First-principles data

Chromium incorporated on the carbon sublattice in Si2CN4 in No. 41 was studied in r²SCAN, where its d_NN(Cr–N) at q = -2 equals 1.70 Å, its displacement of Cr from the lattice site in charge state -2 equals 1.16 Å, its d_NN(Cr–N) at q = -3 equals 1.67 Å and its displacement of Cr from the lattice site in charge state -3 equals 1.23 Å.